DFT results

Q: What does rev-vdW-DF2 give for the band of the rock of CH3 bonded to C (mixed with the symmetric Mo-N stretch of N bonded to C and Mo; the highest in wavenumber of 5 such; one mode per cell) at the reacting site after the step Si-H* + Mo(NtBu)2(NMe2)2 → Si-Mo(NtBu)2(NMe2)* + HNMe2 on Si(100)-(2×1):H with one H bonded to each Si of every dimer (1.2 nm² cell) (remark: the product may have lower forms)?
A: The harmonic frequency is 1128 1/cm.

Task: estimate the RPBE at r2SCAN's lattice result for phosphorus substituting for silicon neighboring nitrogen at an interstitial site in 4H-SiC (4H polytype, charge +1, C1 symmetry, local vibrational mode: the 3rd highest of 4) (remark: may lie within the host's longitudinal optical band).
Answer: harmonic vibrational frequency 989 1/cm

Task: estimate the HSE06-D3(BJ) result for the band of the symmetric Si-O stretch of OH bonded to Si (mixed with the Si-O stretch of OH bonded to Si; one mode per cell) on OH-terminated amorphous SiO<sub>2</sub> (4.1 OH nm⁻²) (1.5 nm² cell) (remark: such values missed their lab check in r2SCAN+rVV10; one small patch, and a learned potential made the glass).
Answer: harmonic frequency 911 1/cm

Task: estimate the HSE06 at r2SCAN's lattice result for silicon on the hafnium site neighboring silicon on the hafnium site in hafnon (HfSiO<sub>4</sub>) (charge +3, C1 symmetry, local vibrational mode: the 3rd highest of 4 found about its light atoms, in a phonon gap) (remark: its lab check passed, but had no case like this; further local modes may be missing).
Answer: harmonic vibrational frequency 751 1/cm

Task: estimate the rev-vdW-DF2 result for the band of the Hf-Cl stretch of Cl bonded to Hf (one mode per cell) at the reacting site after the step N-H* + HfCl4 → N-HfCl3* + HCl on GaN(10-10) surface with each top-layer Ga capped by one NH<sub>2</sub> and each top-layer N by one H (1.0 nm² cell) (remark: the product may have lower forms).
Answer: harmonic frequency 360 1/cm

Q: What does rev-vdW-DF2 give for the band of the torsion of OH bonded to Ga (one mode per cell) at the reacting site before the step O-H* + SiH3(NiPr2) → O-SiH3* + HNiPr2 on OH-terminated amorphous InGaZnO<sub>4</sub> (6.9 OH nm⁻²) (1.2 nm² cell) (remark: such values missed their lab check in r2SCAN+rVV10; one small patch, and a learned potential made the glass)?
A: The harmonic frequency is 299 1/cm.

Q: What does PBEsol at r2SCAN's lattice give for calcium substituting for yttrium neighboring nitrogen substituting for oxygen in cubic Y<sub>2</sub>O<sub>3</sub> (charge +3, C1 symmetry, local vibrational mode: the 3rd highest of 3, mostly of atoms other than the defect's N) (remark: its lab check passed, but had no case like this)?
A: The harmonic vibrational frequency is 676 1/cm.

Task: estimate the rev-vdW-DF2 result for the band of the symmetric N-H stretch of weakly hydrogen-bonded NH2 bonded to Si (one mode per cell) at the reacting site after the step N-H* + Si(nPr)(OMe)3 → N-Si(nPr)(OMe)2* + MeOH on (0001) surface of β-Si<sub>3</sub>N<sub>4</sub> bearing 6.0 NH<sub>2</sub> and 6.0 NH per square nanometer (1.5 nm² cell) (remark: such values missed their lab check in r2SCAN+rVV10; the product may have lower forms).
Answer: harmonic frequency 3381 1/cm